Calculations on tetragonal KFeTe2 (space group I-42d) with DFT-HSE06 yield a computed lowest direct bandgap of 1.47 eV and a bandgap calculated with spin–orbit coupling (SOC) of 1.26 eV. With DFT-HSE06, we obtain for orthorhombic TiTcO4 (space group Pnc2) a computed lowest direct bandgap of 2.40 eV. Calculations on AlTaWO7 (space group P21/c) with r2SCAN+rVV10 yield a computed lowest direct bandgap of 3.04 eV. With r2SCANh, we obtain for cubic Cs2AuI (space group Fm-3m) a computed lowest direct bandgap of 3.91 eV, a bandgap calculated with spin–orbit coupling (SOC) of 3.69 eV, a ρ_calc of 5.47 g/cm^3 and a formation energy with respect to competing phases of 19 meV/atom. With DFT-HSE06, we obtain for tetragonal CdAl2SnAs4 (space group I-42m) a computed lowest direct bandgap of 1.45 eV. Calculations on orthorhombic SrAg3GaSe4 (space group Fdd2) with r2SCAN+rVV10 yield a computed lowest direct bandgap of 0.77 eV. Calculations on monoclinic B14Se5 (space group P2_1/m) with DFT-HSE06 yield a computed lowest direct bandgap of 3.01 eV and a bandgap calculated with spin–orbit coupling (SOC) of 2.97 eV. Calculations on rhombohedral LiTi2(PO4)3 (lithium titanium phosphate) (space group R-3c) with DFT-HSE06 yield a computed lowest direct bandgap of 4.32 eV. With DFT-HSE06, we obtain for tetragonal Li3FeN2 (lithium iron nitride) (space group P-4m2) a computed lowest direct bandgap of 3.12 eV. Calculations on wolframite-type scandium tantalate (space group P2/c) with DFT-HSE06 yield a computed lowest direct bandgap of 5.83 eV. With DFT-HSE06, we obtain for trigonal Si2O3NH (space group P3_1) a computed lowest direct bandgap of 6.80 eV. Calculations on monoclinic AgBe2AlS4 (space group Pc) with r2SCANh yield a computed lowest direct bandgap of 4.21 eV, a bandgap calculated with spin–orbit coupling (SOC) of 4.15 eV, a ρ_calc of 3.33 g/cm^3 and a formation energy with respect to competing phases of 51 meV/atom. With DFT-r2SCAN, we obtain for rhombohedral LiTaO2 (space group R3m) a computed lowest direct bandgap of 2.19 eV. Calculations on garnet-type Mn3Cr2Ge3O12 with r2SCAN+U yield a computed lowest direct bandgap of 2.45 eV. With r2SCAN+U, we obtain for NiMnF4 (space group I41md) a computed lowest direct bandgap of 3.50 eV. With HSE06+D3, we obtain for Sr3Co2O5Br2 (space group Cmce) a computed lowest direct bandgap of 3.08 eV, a ρ_calc of 5.39 g/cm^3 and a formation energy with respect to competing phases of 4 meV/atom.